Crystal	Space group	System	Functional	Remark	Surface energy referenced to the bulk and molecular H2 [J/m^2]
diamond cubic Si(111) slab	Fd-3m	hydrogen-terminated film, 6.3 Å thick	PET-OMAD-S (machine-learned potential)	-	0.113
diamond-cubic Ge(111) slab	Fd-3m	hydrogen-terminated film, 9.8 Å thick	DFT-LDA	-	0.275
zinc-blende SiGe(110) slab	F-43m	hydrogen-terminated film, 9.9 Å thick	PET-MAD-S 1.6 (machine-learned potential)	-	0.319
4H-SiC	P63mc	(10-10) surface, 8.0 Å film, hydrogen-capped	PET-OMat-S+D3(BJ) (machine-learned potential)	-	0.155
diamond (C)	-	(111)-oriented surface, hydrogen-terminated film, 16.5 Å thick	DFT (PBE)	-	-0.971
SnSi2Ge3(100) slab	I-4m2	hydrogen-terminated film, 8.1 Å thick	DFT (PBEsol)	-	0.286
SnGe(100) slab	Pmma	hydrogen-terminated film, 10.8 Å thick	DFT-LDA	doubtful: it includes the strain energy of another functional's geometry	0.303